Computed values

## monoclinic ZrO2 (P2_1/c, monoclinic), Te replacing O, charge -1, spin 1/2, on the O site with 3 Zr at a mean 2.09 Å, about C1 symmetry, nucleus: Zr with 6 O at 2.11 to 2.26 Å and 1 Te at 2.60 Å, with the most spin
HSE06 hybrid DFT results
remark: hardly checked against measurements for such a metal; the orbital term is left out, and may be large; the isotropic part lacks core polarization
⁹¹Zr dipolar hyperfine term T (A∥ = a_iso + 2T): 11.4 MHz